crystal & space group & case & theory & remark & result \\
\hline
titanium aluminide & No. 123 & indices refer to the four-atom unit cell & PBEsol on rescaled r2SCAN geometries & not checked against measurements & bulk ballistic G/A along [110] (T = 300 K) 0.887 ×10¹⁵ S/m² \\
amorphous InGaZnO4 & - & In atom (bonded to 5 O; 3.86 Å from the defect) at interstitial H (charge -1; as H on metal; nearest metals Zn at 1.7 Å, In at 1.9 Å, Zn at 2.7 Å, In at 2.9 Å and Ga at 3.3 Å) & r2SCAN & such values missed their lab check, which had only other elements; a learned potential made the glass; usually not the lowest form at this charge; includes a lasting rearrangement of the glass & ¹¹⁵In NMR quadrupolar coupling parameter C_Q -97 MHz; η_Q 0.24 \\
isolated system of one neutral lithium atom and one neutral selenium atom & - & lowest electronic state found, relative to the separated-atom limit & scalar-relativistic MP2 & not checked against measurements & pair potential V(r) at r = 0.35 Å 602.7 eV; pair potential V(r) at r = 0.4 Å 443.0 eV; pair potential V(r) at r = 0.45 Å 331.4 eV; pair potential V(r) at r = 0.5 Å 249.1 eV; pair potential V(r) at r = 0.6 Å 142.5 eV; pair potential V(r) at r = 0.7 Å 84.48 eV \\
single Ru adatom at a B step of stepped Ru(0001) (triangular microfacet, every third step-edge site being Co) & - & - & r2SCAN+rVV10 & this method missed its lab check on metal adatoms; the program warned about an electronic state; functionals disagree on its spin; the added element's arrangement is assumed & atomic adsorption energy at the ascending step edge, relative to the free atom (negative if bound) -5.804 eV \\
(10-15)[1-210] STGB in hcp Re & - & - & PBEsol & not checked against measurements; may depend on the cell's size & separation work 5.49 J m⁻² \\
gaseous Si(SiH3)F2 & - & name: difluoro(silyl)silicon & CCSD(T)//ωB97X-D3(BJ) & - & adiabatic ionization potential 7.44 eV \\
α-cristobalite SiO2(101) with 4.9 single silanols per nm² & - & surface O atom (bonded to H and Si, and to Si of the adsorbate; donating an H bond to O; level with the adsorbate-free surface's top heavy atom) beside intact adsorbed SiCl2, coverage 0.61 per nm² & HSE06 ΔSCF on r2SCAN+rVV10 geometries & its lab check passed, but had no case like this; at best metastable, as a reacted form is lower & E_B(O 1s) (adsorbate-free surface E_vac = 0, calibrated to one experimental line) 539.52 eV; binding energy offset of the oxygen 1s photoemission peak from the substrate's own peak 1.56 eV \\
gaseous CF2Br & - & name: bromodifluoromethyl radical & PBE0-D3(BJ)//ωB97X-D3(BJ) & not checked against measurements & vertical ionization energy 9.80 eV; vertical electron affinity (VEA) 0.65 eV; adiabatic electron affinity (AEA) 2.05 eV; anion vertical detachment energy 3.57 eV \\